Calculated properties

Compound, Functional, Remark, Result
conversion of adsorbed WCl6 and adsorbed boron into adsorbed WCl5 and adsorbed BCl on W(110), harmonic transition-state theory on r2SCAN+rVV10//rev-vdW-DF2, "the same calculation in rev-vdW-DF2 missed its lab check on barriers; only an estimate, as no saddle converged; further bonds break past the saddle", "log10(kf/s⁻¹) at 200 °C, per site at unit coverages 5.3; log10(kf/s⁻¹) at 300 °C, per site at unit coverages 6.6; log10(kf/s⁻¹) at 400 °C, per site at unit coverages 7.5; common logarithm of the rate constant of the back reaction in s⁻¹ per site, at 300 °C and unit coverages -22.8"
bond scission of adsorbed CH2CHC that gives CHCHC* and H* on rhodium (211), harmonic transition-state theory on optB88-vdW//rev-vdW-DF2, the same calculation in rev-vdW-DF2 missed its lab check on barriers, "decadic logarithm of the forward rate coefficient in s⁻¹ at 200 °C 9.9; decadic logarithm of the forward rate coefficient in s⁻¹ at 300 °C 10.4; decadic logarithm of the forward rate coefficient in s⁻¹ at 400 °C 10.8; common logarithm of the rate constant of the back reaction in s⁻¹ per site, at 300 °C and unit coverages 7.5"